Q: What does HSE06-D3(BJ)//r2SCAN+rVV10 give for the reaction [C8H17O3P]H* + RuO4 → [C8H17O3P]ORuO2(OH)* at a full inhibitor layer of octylphosphonic acid (bound by OctPO3H2 + NH2* → PC8H18O3* + NH3; 4.3 per nm²), less one molecule per cell, on amorphous Si$_3$N$_4$ with 4.3×10¹⁴ cm⁻² NH$_2$ and 4.3×10¹⁴ cm⁻² NH (1.16 nm² periodic slab model) (remark: not checked against measurements; an unconfirmed saddle; its edge-sharing tetrahedra may be unusually reactive; its electronic state is in doubt; one patch of a glass that a learned potential made; the reference layer relaxed to a lower form; the slab has a lower form)?
A: The energy of the transition state with respect to the separated reactants is 0.63 eV and the ΔE‡ (from the adsorbed state) is 1.00 eV.

Task: estimate the DFT-HSE06 result for an O vacancy near the interface of amorphous HfO2 on amorphous In3GaZn2O8 (0.5 Å into the amorphous In3GaZn2O8 from interface 1, at a site bonded to 1 Ga + 1 Hf + 1 Zn) (remark: one site in one model; this method missed its lab check).
Answer: isotropic 69Ga hyperfine parameter at the most spin-polarized atom in charge state +1 1025.9 MHz

Q: What does RPBE on rescaled rev-vdW-DF2 geometries give for outward hydrogen transport at the WSi$_2$(112) surface (tetragonal phase, Si termination) (H adlayer at 9.7 at./nm² (8 at./cell), only the most weakly held atom starting below the surface, from its energetically preferred site within a depth of 2.15 Å to its preferred surface site) (remark: not checked against measurements)?
A: The effective barrier for the overall process, ZPE not included is 0.46 eV.

Q: What does DFT-r2SCAN give for an O atom (bonded to 2 In, 1 Ga and 1 Zn; 3.57 Å from the defect) at an O vacancy holding two H (charge 0; as two H on metals; the missing O was bonded to 1 In, 1 Ga and 2 Zn; nearest metals In at 1.9 Å, Ga at 2.0 Å, Zn at 2.1 Å, Zn at 2.2 Å and Zn at 3.6 Å) in amorphous In-Ga-Zn oxide (In:Ga:Zn = 2:1:1) (remark: not checked against measurements; a learned potential made the glass; with the core hole its sign may differ)?
A: The initial-state O 1s core-level binding energy shift relative to the O average in the defect-free film is 0.12 eV and the O 1s binding energy shift in the initial-state approximation, relative to the same atom without the defect is -0.01 eV.

Q: What does DFT-r2SCAN give for B dopant on the C lattice site at the Shockley partial with 30° between its line and Burgers vector in cubic carbon (C) (space group #227) (Burgers vector 1/6⟨112⟩, line along ⟨110⟩, glide plane (111), core structure: glide set, with its core atoms paired along the line, one defect per 10.1 Å of line) (remark: this method missed its lab check in Si)?
A: The E$_b$ to the dislocation (q = -1, E$_b$ > 0 attractive) is 0.54 eV.

Q: What does DFT-r2SCAN give for substitutional La on the W site in amorphous W$_2$N (average over sites) (remark: not checked against measurements; a learned potential made the glass; only 1 site gave a value; sites were chosen for an easy hop of the host's atom)?
A: The attractive interaction energy with a neighbouring W vacancy (negative if repulsive) is 1.57 eV.

Q: What does DFT-r2SCAN give for Os incorporated on the Zn sublattice in wurtzite zinc oxide (charge state +2)?
A: The average net Bader charge of 3 oxygen atoms at a distance of 1.9 Å from the defect centre is -1.12 e, the net atomic charge from Bader analysis for one O atom 2.1 Å from the center of the defect is -1.19 e, the net atomic charge from Bader analysis for one O atom 2.2 Å from the center of the defect is -1.21 e, the average net Bader charge of 2 zinc atoms at a distance of 3.0 Å from the defect centre is 1.27 e, the net atomic charge from Bader analysis for one Zn atom 3.1 Å from the center of the defect is 1.27 e and the average net Bader charge of 7 zinc atoms at a distance of 3.4 Å from the defect centre is 1.28 e.

Q: What does r2SCAN+rVV10 give for wurtzite Al$_{0.75}$Sc$_{0.25}$N co-doped with Ca (2.08% of cation sites) and Hf (2.08% of cation sites) (fully relaxed Al$_{34}$Sc$_{12}$HfCaN$_{48}$ supercell, one special quasi-random structure)?
A: The effective coordination number of aluminum is 4.0, the average length of bonds to Al is 1.904 Å, the effective coordination number of scandium is 4.0, the average length of bonds to Sc is 2.077 Å, the effective coordination number of calcium is 4.0 and the average length of bonds to Ca is 2.237 Å.

Q: What does rev-vdW-DF2 give for CH$_3$C(C)C(CH$_2$)CH$_2$* → CH$_3$C(C)C(CH)CH$_2$* + H* on Ru(10$\bar{1}$5) (remark: not checked against measurements)?
A: The energy of reaction with all species adsorbed separately is 0.21 eV.

Task: estimate the harmonic transition-state theory on RPBE//rev-vdW-DF2 result for cyclo[CCHCH(O)CHCHCH]_ad + O_ad → cyclo[CCCH(O)CHCHCH]_ad + OH_ad on the (211) surface of Rh.
Answer: common logarithm of the rate constant of the forward reaction in s⁻¹ per site, at 200 °C and unit coverages 1.8, common logarithm of the rate constant of the forward reaction in s⁻¹ per site, at 300 °C and unit coverages 3.8, common logarithm of the rate constant of the forward reaction in s⁻¹ per site, at 400 °C and unit coverages 5.2 and log10 of the reverse rate coefficient in s⁻¹ per surface site at 300 °C, for unit coverages of the reacting species 0.5

Task: estimate the HSE06 (partly with r2SCAN force constants) + T-matrix and Boltzmann transport result for La incorporated on the Ga sublattice in cubic gallium arsenide (charge q = 0, with off-site relaxation of La, n$_{def}$ = 1×10²⁰ cm⁻³) (remark: the same calculation in r2SCAN missed its lab check; from a small supercell, whose images affect the defect strongly; rough, as an atom is too loosely held to be harmonic).
Answer: avg. phonon-defect relaxation rate 1/τ$_{def}$ (f = 0.5 THz) 0.54 ns⁻¹, avg. phonon-defect relaxation rate 1/τ$_{def}$ (f = 1 THz) 6.5 ns⁻¹, avg. phonon-defect relaxation rate 1/τ$_{def}$ (f = 1.5 THz) 130 ns⁻¹, avg. phonon-defect relaxation rate 1/τ$_{def}$ (f = 2 THz) 94 ns⁻¹, avg. phonon-defect relaxation rate 1/τ$_{def}$ (f = 3 THz) 71 ns⁻¹ and avg. phonon-defect relaxation rate 1/τ$_{def}$ (f = 4 THz) 74 ns⁻¹

Task: estimate the r2SCAN+rVV10 result for h-BN-like ZnO with 25% Cd substitution on the cation sublattice, layers constrained to be planar (fully relaxed Zn$_{36}$Cd$_{12}$O$_{48}$ supercell, one special quasi-random structure).
Answer: effective coordination number of zinc 4.3, average length of bonds to Zn 2.029 Å, effective coordination number of cadmium 4.8, average length of bonds to Cd 2.223 Å, effective coordination number of oxygen 4.2 and average length of bonds to O 2.066 Å